DFT results

SnGe2Si5 (P-42m) / r2SCAN / heat of formation 0.1 eV/atom
Ga2PtY2 (C2/m) / HSE06 (remark: doubtful: it includes the strain energy of another functional's geometry) / heat of formation -1.1 eV/atom
AlCuSeS (Cc) / LDA (remark: doubtful: it includes the strain energy of another functional's geometry) / heat of formation -0.8 eV/atom
ScBa2O4 (I4/mmm) / AM05 (remark: doubtful: it includes the strain energy of another functional's geometry) / heat of formation -2.9 eV/atom
In5Se (Cm) / r2SCAN (remark: doubtful: it includes the strain energy of another functional's geometry) / heat of formation -0.1 eV/atom
Ti4C3As (P63/mmc) / PBEsol / heat of formation -1.0 eV/atom
Cd3HgS3Se (Cm) / MACE-MPA-0 (machine-learned potential) / heat of formation -0.5 eV/atom
C2SiGe5 (Pm) / BEEF-vdW / heat of formation 0.4 eV/atom
Pt6Co6WMoTi2 (I-42m) / r2SCAN (remark: doubtful: it includes the strain energy of another functional's geometry) / heat of formation -0.3 eV/atom
Hg4Pb4Se7S (P3m1) / HSE06 / heat of formation -0.4 eV/atom
SnHoMg (I4/mmm) / r2SCAN / heat of formation -0.7 eV/atom
Ga2Pd2PtRh (Pmc2_1) / r2SCAN+SOC (remark: doubtful: it includes the strain energy of another functional's geometry) / heat of formation -0.6 eV/atom